Computed values

crystal, space group, system, method, result
rhombohedral chromium dioxide, R3m, -, PBEsol+DMFT, maximum PM-phase persistent d-shell moment 0.049 Bohr magnetons; largest equal-time local magnetic moment of any d shell 1.758 Bohr magnetons
AlGaTe3, Pmm2, 2 + 2 superlattice, hybrid DFT (HSE06), atomic volume 35.9 Å3/atom